Simulation summary

Bi1 Cs1 K1 Sc1 Te4 [#10]; DFT (PBEsol); mean atomic volume 35.6 Å³/atom